First-principles data

optB88-vdW//rev-vdW-DF2 run on the reaction BHN(C(CH3)(NCH3))(CH3)* → Me-amd* + BH* on Ru(10-15), Me-amd: N,N'-dimethylacetamidinate (remark: the same calculation in rev-vdW-DF2 missed its lab check; a bond is so stretched that an adsorbate may be little more than its pieces; the barrier may be far too high, as the path may not begin at the reactant's lowest pose) finished: forward activation barrier from the adsorbed reactant = 0.61 eV
r²SCAN+rVV10//rev-vdW-DF2 run on reaction MoCp(CO)(NO)* → MoCp(CO)* + NO* on Mo(321) (remark: the same calculation in rev-vdW-DF2 missed its lab check; the barrier may be far too high, as the path may not begin at the reactant's lowest pose) finished: forward activation barrier from the adsorbed reactant = 0.72 eV